Calculated properties

r²SCAN with independent particles and HSE06's gap, at long wavelengths predicts that BiAl(BO3)2 (C2) (gap: HSE06, wavelength: 589, thickness: 500) has an independent-particle refractive index in the long-wavelength limit of 1.682 and a static birefringence Δn (IPA) of 0.096.
r²SCAN with independent particles and HSE06's gap, at long wavelengths predicts that CdTi2O5 (Cmcm) (gap: HSE06, wavelength: 589, thickness: 500) has an independent-particle refractive index in the long-wavelength limit of 1.91 and a static birefringence Δn (IPA) of 0.162.